Calculated properties

- low-density amorphous structure of InGaZnO4 at 5.24 grams per cubic centimetre, In atom (bonded to 5 O at 2.07 to 2.29 Å), pristine, quenched model 5: HSE06 on r²SCAN geometries (remark: such values missed their lab check, which had only other elements; a learned potential made the glass) C_Q(¹¹⁵In) -181 MHz